| Crystal | Symmetry | Case | Method | Remark | Result | measured |
|---|---|---|---|---|---|---|
| Sb$_2$Te$_3$ | R-3m | two-dimensional crystal, 2 layers | r²SCAN+D4 | - | CBM depth below vacuum 4.2 eV | - |
| TiReFeCo | P4mm | - | LDA | without LO-TO splitting | highest-frequency Γ mode without LO–TO splitting 286 1/cm | - |
| CdHgSeTe (11-20) | R3m | 9.1 Å film | PW91 | - | surface formation energy 0.2 J m⁻² | - |
| AuCuIn4 | I422 | - | PBEsol | - | volume 20 Å^3/atom | - |
| NaCl-type CaSe (110) | - | 4.2 Å film | revTPSS | - | valence band maximum below the vacuum level 4.9 eV | - |
| TaNbCP | P-6m2 | (11-20) surface, 8.1 Å film | PBE | doubtful: the cells may differ in a second way, such as a distortion that only some of them made, so their differences needn't come from the stated change | mean nearest-neighbour (NN) spacing 2.203 Å; shortest nearest-neighbor distance 1.999 Å | - |
| BaSnF4 | P4/nmm | - | r²SCAN+D3(BJ) | - | volume 17 Å^3/atom | - |
| GaBP2 | P3m1 | (11-20) surface, 3.5 Å film | HSE06@PBE | - | CBM depth below vacuum 4.0 eV | - |
| Cu2InAlO4 | R-3m | Zn substituting for Al, 1 in 4 | r²SCAN | - | calculated max. energy gap near E$_F$ 1.012 eV; calculated gap between the highest occupied and lowest unoccupied levels 0.000 eV | - |
| MgZnAl8Hf2N12 | Cm | - | PBEsol | - | volume 11 Å^3/atom | - |
| Ca$_4$TeSe$_3$ | Pm-3m | - | r²SCAN | doubtful: it includes the strain energy of another functional's geometry | ΔH$_{mix}$ relative to CaSe (Fm-3m) and CaTe (Fm-3m) 38.56 meV per atom | - |
| In4TeSSe2 | Cm | sheet, 1 layer | PBE+D4 | - | electron band mass 0.20 m_0 | - |
| Th$_8$Al$_{15}$Zn | R-3m | - | PBEsol | - | mean density of states in a window of roughly ±0.4 eV centred on E$_F$ 0.843 states/eV per atom | - |
| BaSrF$_4$ | R-3m | - | PBE | - | heat of formation -3.9 eV per atom | - |
| stannite Cu$_2$ZnSnSe$_4$ | - | - | vdW-DF-cx | - | calculated max. energy gap near E$_F$ 0.433 eV; calculated gap between the highest occupied and lowest unoccupied levels 0.000 eV | Cu2ZnSnSe4 (tetragonal, I-4): band gap 1.0 eV |
| HfSnS4 | Pc | (010) surface, 12.6 Å film | PBEsol | - | valence band maximum below the vacuum level 6.1 eV | - |
| InAlSe$_3$ (11-20) | R3c | 6.6 Å film | PBEsol | - | mean nearest-neighbour (NN) spacing 2.470 Å; geometric slab thickness excluding atomic radii 5.787 Å; shortest nearest-neighbor distance 2.370 Å | - |
| B$_3$NP$_2$ (100) | Imm2 | 7.5 Å film | SCAN | - | valence band maximum below the vacuum level 5.8 eV | - |
| 1T-LiTiS2 | P-3m1 | - | PET-OMat-S (machine-learned potential) | - | heat of formation -1.4 eV per atom | - |
| WSTe | R3m | - | r²SCAN+rVV10 | - | calculated energy gap 0.6 eV | - |
| RuCoGeSi | P21 | (001) surface, 9.4 Å film | PBEsol | - | electron work function 4.7 eV | - |
| Cd4ZnS3Se2 | R3m | - | PBEsol | - | calculated max. energy gap near E$_F$ 0.515 eV; calculated gap between the highest occupied and lowest unoccupied levels 0.515 eV | - |
| HfPtSi (001) | Pnma | 11.2 Å film | PBEsol | - | mean nearest-neighbour (NN) spacing 2.538 Å; geometric slab thickness excluding atomic radii 9.849 Å; shortest nearest-neighbor distance 2.422 Å | - |
| VCo2Sn | Fm-3m | - | PET-OMat-S (machine-learned potential) | - | heat of formation -0.1 eV per atom | - |
| NbWMo$_2$S$_8$ | Pmm2 | neutral missing S atom (V$_{\mathrm{S}}$) (site 1 of 4), 24-atom cell, from the pure elements | rev-vdW-DF2 | doubtful: it includes the strain energy of another functional's geometry | formation energy E$_f$ 3.3 eV | - |
| InAlGaN$_3$ | Cc | - | PBE | - | harmonic average of the effective mass of holes over crystal directions 0.467 m_0 | - |
| CdZnSeTe | P3m1 | - | HSE06@PBE | - | calculated minimum vertical band gap 1.571 eV | - |
| HgPb$_2$Sn | Cm | - | PET-OMAD-S (machine-learned potential) | doubtful | bulk modulus K 44 GPa | - |
| HfZrNbN$_3$ | I4mm | - | PBEsol | - | mean density of states in a window of roughly ±0.2 eV centred on E$_F$ 0.363 states/eV per atom | - |
| YInN$_2$ | P4/mmm | neutral missing N atom (V$_{\mathrm{N}}$) (next to 2 In and 4 Y), 32-atom cell | PBEsol | doubtful | mean density of states in a window of roughly ±0.4 eV centred on E$_F$ 0.116 states/eV per atom | - |
| hexagonal WC | - | F-on-C substitution (F$_{\mathrm{C}}$), 1 in 18 | r²SCAN | - | substitutional energy 1.1 eV | - |
| Co2Cu2Al | Imm2 | (110) surface, 4.1 Å film | LDA | doubtful: it includes the strain energy of another functional's geometry | surface formation energy 2.2 J m⁻² | - |